First-principles data

a free-standing (100) film of 6 cation layers cut from antipolar orthorhombic (Pbca) HfO2, indexed on a 10.0 × 5.2 × 5.0 Å cell, with 1 HCl taken up on each face per 26 Å² cell | HSE06 on r2SCAN+rVV10 geometries (remark: this method missed its lab check; sensitive to the arrangement of H; the k-mesh can miss a band edge) | ionization energy from the bulk VBM averaged over both surfaces: 9.45 eV
T-phase (P42/nmc) Hf0.5Zr0.5O2 (112) film with 8 layers of metal ions and vacuum on both sides, indices for lattice parameters 3.6, 3.6 and 5.2 Å, cation planes alternately Hf and Zr, ε_biaxial = -1.5%, pristine surfaces | one-shot HSE06 on r2SCAN+rVV10 orbitals and geometries (remark: this method missed its lab check; the k-mesh can miss a band edge) | ionisation energy from the bulk band edge (face with the higher vacuum level): 7.97 eV | IE from the bulk valence band edge (lower-E_vac face): 7.91 eV
a free-standing (001) film of 2 cation layers cut from polar orthorhombic (Pca21) ZrO2, polar axis c, 1×2 cell, with 1 × (O²⁻ added on the positive face and O²⁻ taken off on the negative face) per 53 Å² cell, faces named by its polarization as cut | one-shot HSE06 on r2SCAN+rVV10 orbitals and geometries (remark: not checked against measurements; the film left that phase as it relaxed, and what it became depends on the search; the k-mesh can miss a band edge) | ionization energy at the positive polar face: 8.16 eV | ionisation energy at the polarisation's negative face: 7.88 eV | electron affinity χ of the positively poled surface: 2.81 eV | electron affinity E_vac − EC on the side with negative bound polarization charge: 2.53 eV | theoretical energy band gap (counting any surface states): 5.35 eV